First-principles data

At the PBEsol level, Hf2CoPd9 in P4/mmm shows a net spin moment of 0.24 Bohr magnetons per atom. At the MACE-MPA-0 (machine-learned potential) level, LaCdSbS in R-3m shows an incompressibility of 47 GPa. According to PBEsol, VRuCoPd in Pmmm has an atomic volume of 12.5 A^3/atom. At the PBEsol level, FeCo3 in P6_3/mmc shows an E_f of 0.05 eV per atom. At the rigid-ion Morse (force field) level, Al2Ti2O7 in C2/c shows an atomic volume of 12.0 A^3/atom. At the HSE06 level, Ca2HgO2I2 in C2/m (keeping the Ca2HgO2Br2 lattice) shows a computed band gap E_g of 3.37 eV. At the optB88-vdW level, InBi2 in P6/mmm (remark: doubtful) shows a mean magnitude of the group velocity on the Fermi surface of 10.08 10⁵ m/s. According to LDA, RePd6Au2 in C2/m has a near-Fermi-level density of states (DOS, window half-width ≈ 0.2 eV) of 1.161 states/eV per atom. At the PET-OMAD-S+D3(BJ) (machine-learned potential) level, In2GaN3 in P-4m2 shows a C44 of 83.36 GPa, a ν_H of 0.323, a Vickers hardness (empirical model) of 9.159 GPa, an aggregate compressional wave velocity V_P of 5.823 km s⁻¹, a polycrystalline shear wave velocity of 2.975 km s⁻¹ and an elastic-constant Debye temperature T_D of 413.8 K. At the SOGGA level, Mn2FeAl3 in P4/mmm (biaxially strained by -1% in the (001) plane) shows a near-Fermi-level density of states (DOS, window half-width ≈ 0.4 eV) of 0.867 states/eV per atom and a maximum spin magnetic moment on a single atom of 2.066 Bohr magnetons. According to HSE06, Mg6Zn4CdSi in Cmmm has an E_f of -0.01 eV per atom. At the LDA level, As2S3 in P2_1/m shows an average electron effective mass of 0.21 m0.